Calculated properties

Calculations on Fm-3m argon(100) grown on Fm-3m barium telluride (100) with r2SCAN+rVV10 yield an ideal work of separation of 0.104 J m-2, a shortest nearest-neighbour distance across the interface of 3.58 angstrom and a dipole-induced potential shift at the interface of -0.145 eV. With r2SCAN+rVV10 with HSE06 band edges, we obtain for a film of rhodium(001) on sodium tantalate (001) (orthorhombic perovskite structure) an n-type Schottky barrier of 0.886 eV. Calculations on Pm-3n Nb3Au(111) grown on P63/mmc lanthanum(0001) with r2SCAN+rVV10 yield an ideal work of separation of 2.91 J m-2, a shortest nearest-neighbour distance across the interface of 2.95 angstrom and a work function difference (Nb3Au minus La) of 0.723 eV. With r2SCAN+rVV10 with HSE06 band edges, we obtain for Im-3 iridium triphosphide (110) deposited on Pm-3m barium zirconate (110), coincidence cell 2 a valence-band offset (IrP3 minus BaZrO3) of 3.92 eV and a conduction-band offset (IrP3 minus BaZrO3) of -0.0614 eV. Calculations on a niobium disulfide contact to ML bismuth telluride with r2SCAN+rVV10 with HSE06 band edges (remark: this method failed a lab check: a barrier's change between two contacts, against spectra) yield a p-type Schottky barrier of 0.168 eV. With r2SCAN+rVV10 with HSE06 band edges, we obtain for a titanium carbide (100) contact to ML zirconium triselenide (remark: this method failed a lab check: a barrier's change between two contacts, against spectra) an n-type Schottky barrier of 0.657 eV and a p-type Schottky barrier of 0.567 eV. With r2SCAN+rVV10, we obtain for C2/c gadolinium niobate (010) grown on Pmc21 InGaN2(010) [wurtzite (10-10)] an ideal work of separation of 1.74 J m-2, a shortest nearest-neighbour distance across the interface of 2.14 angstrom and a dipole-induced potential shift at the interface of -0.00366 eV. Calculations on F-43m yttrium platinum antimonide (110) deposited on Pnma La2TiO5(001), coincidence cell 2 with r2SCAN+rVV10 with HSE06 band edges yield a valence-band offset (YPtSb minus La2TiO5) of 3.71 eV and a conduction-band offset (YPtSb minus La2TiO5) of -0.743 eV. Calculations on P63/mmc beryllium(0001) grown on Fm-3m titanium nitride (100) with r2SCAN+rVV10 yield an ideal work of separation of 1.58 J m-2, a shortest nearest-neighbour distance across the interface of 1.73 angstrom and a work function difference (Be minus TiN) of 2.53 eV. Calculations on monoclinic HgCd2O3 (C2/m, no. 12) with DFT (r2SCAN) yield an average volume per atom of 14.7 Å^3/atom. With r2SCAN+rVV10, we obtain for P6/mmm YCu5(10-10) grown on Pnma nickel monosilicide (111) an ideal work of separation of 3.28 J m-2, a shortest nearest-neighbour distance across the interface of 2.33 angstrom and a work function difference (YCu5 minus NiSi) of -1.30 eV. With HSE06+SOC, we obtain for In0.375Ga0.625As0.3125P0.6875/In0.25Ga0.75As on a (001) In0.25Al0.75As substrate a conduction-band offset (In0.25Ga0.75As minus In0.375Ga0.625As0.3125P0.6875) of -0.296 eV, a valence-band offset (In0.375Ga0.625As0.3125P0.6875 minus In0.25Ga0.75As) of -0.217 eV, a calculated band gap Eg of In0.375Ga0.625As0.3125P0.6875 of 1.37 eV and a calculated band gap Eg of In0.25Ga0.75As of 0.860 eV. Calculations on a Co3Mo electrode on a-SiO2 with DFT (r2SCAN) (remark: a learned potential made the glass) yield an EWF of 4.15 eV, a workfunction of the detached gate metal of 4.32 eV and a rigid work of separation of 1.06 J m-2. With r2SCAN+rVV10 with HSE06 band edges, we obtain for I41/amd titanium dioxide (101) covered by Pmmn Cu3Sn(100) (remark: this method failed a lab check: a barrier's change between two metals on one substrate) an n-type Schottky barrier of 0.206 eV and a p-type Schottky barrier of 3.39 eV. With r2SCAN+rVV10, we obtain for R-3 MgPdF6(01-12) grown on P42/mnm tin dioxide (100) an ideal work of separation of 0.635 J m-2, a shortest nearest-neighbour distance across the interface of 2.09 angstrom and a dipole-induced potential shift at the interface of 0.159 eV. With r2SCAN with HSE06 band edges, we obtain for Sr5Si3 on Ge(111) an n-type Schottky barrier of 0.668 eV and a p-type Schottky barrier of -0.0157 eV. With DFT (r2SCAN), we obtain for Heusler Cu2HfAl (Fm-3m, no. 225) an E_f of -0.36 eV/atom. With DFT (r2SCAN), we obtain for L10 PdAg a calculated band gap of 0.00 eV. Calculations on Pm-3m lanthanum aluminate (110) grown on Fd-3m silicon(100), coincidence cell 3 with r2SCAN+rVV10 yield an ideal work of separation of 1.58 J m-2, a shortest nearest-neighbour distance across the interface of 1.71 angstrom and a dipole-induced potential shift at the interface of -1.24 eV. Calculations on Pbam Ti9Se2(010) on I4/mmm TaNi2(112), fit 3 with r2SCAN+rVV10 yield an ideal work of separation of 3.47 J m-2, a shortest nearest-neighbour distance across the interface of 2.28 angstrom and a work function difference (Ti9Se2 minus TaNi2) of -0.422 eV. With r2SCAN+rVV10, we obtain for P4/mmm TiAl(001) on Fdd2 Ba3P4(100), fit 3 a shortest nearest-neighbour distance across the interface of 2.38 angstrom. With r2SCAN+rVV10, we obtain for a film of rhodium(001) on barium oxide (001) (rock salt structure) an equilibrium interfacial distance d0 of 2.29 angstrom. With r2SCAN+rVV10, we obtain for Pm-3m thallium bromide (100) grown on Pm-3m strontium titanate (100), coincidence cell 2 an ideal work of separation of 0.441 J m-2, a shortest nearest-neighbour distance across the interface of 2.81 angstrom and a dipole-induced potential shift at the interface of -0.211 eV. Calculations on a Cr3Rh electrode on a-HfO2 with r2SCAN with HSE06 band edges (remark: a learned potential made the glass; doubtful) yield a p-type Schottky barrier of 3.87 eV.